Calculated properties

| Crystal | Space group | Functional | Remark | Bulk modulus K [GPa] |
|---|---|---|---|---|
| YZrPt6 | P4/mmm | GGA-PBEsol | - | 220 |
| Cs2GeI4 | I4/mmm | r²SCAN | - | 14 |
| LaIrGaSi | Cmcm | GGA-PBEsol | - | 114 |
| Pt4In3Sn | I4/mmm | PET-OMAD-S (machine-learned potential) | doubtful: this method may have relaxed the cell to another structure than the given one | 144 |